DFT results

Cu (Fm-3m), Ag-P pair (Ag on Cu's site and P on Cu's site), 108-site supercell / RPBE on rescaled r²SCAN geometries (remark: the same calculation in r2SCAN missed its lab check on indium's pairs in Cu and Ag) / binding energy of the lowest-energy configuration found (positive = attractive): 0.003 eV
1H-WSe<sub>2</sub> monolayer, free-standing, with two side-by-side Se vacancies in the upper Se plane and one Sc atom / rev-vdW-DF2 on r²SCAN+rVV10 geometries (remark: the same calculation in r2SCAN+rVV10 missed its lab check) / adsorption energy at the most stable site, relative to the isolated atom (positive = bound): 4.74 eV / penetration transition-state energy vs. free atom: -1.46 eV / energy of the lowest-energy site referenced to the adatom on the pristine sheet: -3.25 eV / E<sub>TS</sub> for penetration vs. adatom on the pristine sheet: 0.02 eV